Calculated properties

r²SCAN+D3(BJ) run on Rb2CsTcO4 (I-4) (remark: without LO-TO splitting) finished: top zone-centre optical mode = 803 cm-1
r2SCAN run on monoclinic TlAlCl₂F₄ (C2/m), lattice fixed to that of TlGaCl₂F₄ finished: calculated band gap Eg = 1.99 eV
r2SCAN run on scheelite-type yttrium arsenate finished: hole effective mass (harmonic mean over directions) = 1.982 m₀
HSE06 run on tetragonal TaAl₂ (P4/mmm) finished: electronic DOS in a window of about ±0.4 eV centered on the Fermi energy = 0.444 states/eV per atom, ω_max(Γ) of the simulation cell = 357.1 cm-1
r²SCAN+rVV10 run on orthorhombic Ni₅Al₃ (Cmmm), +3% equibiaxial strain in (010), other strain components zero finished: electronic DOS in a window of about ±0.2 eV centered on the Fermi energy = 0.481 states/eV per atom, strain-induced change in total energy = 24.72 meV atom⁻¹, average of the two in-plane principal stresses (tension taken as positive) = 10.91 GPa
HSE06 run on tetragonal SrCdBiF (P4/nmm), [110] axis strained by +2%, remaining dimensions unchanged finished: calculated band gap Eg = 0.81 eV
evGW0@PBEsol run on cubic calcium hexafluoroplumbate (CaPbF₆) (Fm-3m), at 6 GPa finished: calculated band gap Eg = 8.34 eV
PBEsol run on monoclinic Ag₂Au₂SnPbO₄ (C2) finished: lowest q = 0 optical phonon frequency ν_opt (minus sign if imaginary) = 26.00 cm-1
HSEsol run on rhombohedral ZrPtSi₂ (R-3m) finished: lowest q = 0 optical phonon frequency ν_opt (minus sign if imaginary) = 137.1 cm-1
rVV10 run on monoclinic In₆TeS₅ (Cm) finished: ΔHf = -0.55 eV/atom
r²SCAN+D4 run on tetragonal ordered Mg₀.₂₅Cd₀.₂₅Zn₀.₅Se (P-42m) finished: mean electronic dielectric constant ε∞ = 5.809, n∞ (orientational average) = 2.410
PBEsol run on trigonal Co₂Ga₃ (P-3m1) (remark: without LO-TO splitting) finished: top zone-centre optical mode = 288 cm-1
PBEsol run on tetragonal La₄SnS₃ (I4/mmm) finished: second-order elastic constant C33 = 191.5 GPa, second-order elastic constant C44 = 22.81 GPa, ω_max(Γ) of the simulation cell = 272.6 cm-1, Poisson's ratio (Voigt–Reuss–Hill average) = 0.274, longitudinal acoustic velocity (polycrystalline average) = 4.599 km/s, polycrystalline shear wave velocity = 2.564 km/s
r2SCAN run on tetragonal Cs₂SnCl₂I₂ (I4/mmm), (100) plane strained biaxially by +0.8% (remark: without LO-TO splitting) finished: top zone-centre optical mode = 112 cm-1
LDA run on tetragonal MgIrNi₂C (P4/mmm) finished: electronic DOS in a window of about ±0.2 eV centered on the Fermi energy = 0.573 states/eV per atom
r2SCAN run on RbLiSnCl6 (P312), +1.6% biaxial strain in the (0001) plane, other dimensions held finished: lowest q = 0 optical phonon frequency ν_opt (minus sign if imaginary) = 46.38 cm-1